RPBE on rescaled PBEsol geometries predicts that brittle cleavage along a (0001) sheet of As solutes occupying Co lattice sites in cobalt (P6_3/mmc) (As coverage 4.78 atoms nm⁻² or 1 per 4 primitive 1×1 cells, no net cell charge, cleavage through a 1.98 Å interlayer gap) (remark: not checked against measurements) has a change in the rigid work of separation per As atom (from the pure crystal's) of -1.36 eV, a peak traction (in rigid separation, estimated at PBEsol's peak opening) of 22.8 GPa and a relative change in the peak traction (from the pure crystal's, estimated at PBEsol's peak opening) of -21.0 %.